| crystal | case | method | remark | energy of adsorption before reaction, with negative values for bound states [eV] | reaction energy from separated reactants to separated products [eV] | E(adsorbed products) − E(separated reactants), before desorption [eV] | product desorption energy [eV] |
|---|---|---|---|---|---|---|---|
| α-cristobalite SiO2(101) with 4.9 single silanols per nm² | reaction O-MoCl4* + AlMe3 → O-MoMeCl3* + AlMe2Cl (ligand swap with a co-reactant; following O-H* + MoCl5 → O-MoCl4* + HCl; the grafted Mo is bonded to one O of the surface), 1.63 nm² cell | RPBE//r2SCAN+rVV10 | not checked against measurements | 0.12 | -0.69 | 0.00 | -0.69 |